crystal	symmetry	case	measured	method	remark	result
CaSr4	R-3m, no. 166	-	-	HSE06	-	average volume per atom 54.9 A^3/atom
Hf4InGa	C2/m, no. 12	-	-	LDA	-	mean density of states in a window of roughly ±0.2 eV centred on E_F 0.623 states/eV per atom
NbMo6	R-3m, no. 166	-	-	r²SCAN	-	average volume per atom 15.9 A^3/atom
In2GaAlP3Sb	Cm	-1% biaxial strain in the (001) plane	-	HSE06	-	calculated minimum direct band gap 0.890 eV; elastic strain energy 1.667 meV per atom; ⟨σ_∥⟩ (tension positive) -1.079 GPa
Ti2GaGe3	Amm2, no. 38	-	-	r2SCAN+SOC	-	average volume per atom 15.9 A^3/atom
Sc3Pt2Al	Immm, no. 71	-	-	r²SCAN	-	a-axis length 3.601 Å; cell length b 4.355 Å; c-axis length 14.48 Å; mass density 8.075 g/cm³; avg. NN distance r_NN 2.709 Å; shortest Al–neighbor distance in the first coordination shell 2.825 Å
CaMn2P2	P-3m1	-	-	PBEsol+U+SOC	-	net magnetic moment μ 0.67 μB per atom
Sc3Sb2Se	P-3m1	on the lattice of Y3Sb2Se	-	r²SCAN	-	avg. NN distance r_NN 3.024 Å; Sc-site bond length averaged over the 6 nearest neighbours 3.033 Å
Sr2SiO4 (strontium orthosilicate)	Fddd, no. 70	-	Sr2SiO4 (phase not stated): formation enthalpy -2304.5 kJ/mol, or -3.4121 eV/atom (298 K)	r2SCAN+D3(BJ)-ATM	-	heat of formation -3.29 eV/atom
Ag2Zn	I4/mmm	+1.2% biaxial strain in the (100) plane	-	optB88-vdW	-	average volume per atom 17.2 A^3/atom
Au4Zr2Se3S3	Cm, no. 8	-	-	HSE06	-	calculated E_gap 1.33 eV
YGaAl3N5	Imm2, no. 44	+1% biaxial strain in the (100) plane	-	r²SCAN	-	distance from yttrium to the furthest atom in its first coordination sphere 2.216 Å; relative change in the (100) interplanar spacing -0.534 %
TaW3Ag2	Cmmm, no. 65	-	-	rVV10	-	mean density of states in a window of roughly ±0.2 eV centred on E_F 0.638 states/eV per atom
PtIr2CuAl4	P4mm, no. 99	-	-	HSE06	doubtful: it includes the strain energy of another functional's geometry	heat of formation -0.91 eV/atom
1T-niobium diselenide	P-3m1, no. 164	-	a = 3.53, c = 6.29 Å (1T); NbSe2 (P63/mmc): density 6.3 g/cm³	rVV10	-	a-axis length 3.525 Å; c-axis length 6.326 Å; mass density 6.120 g/cm³; avg. NN distance r_NN 2.641 Å; shortest Nb–neighbor distance in the first coordination shell 2.641 Å; distance from niobium to the furthest atom in its first coordination sphere 2.641 Å
TiRuAl2	I-4m2	-	-	PET-MAD-S 1.6 (machine-learned potential)	-	average volume per atom 14.4 A^3/atom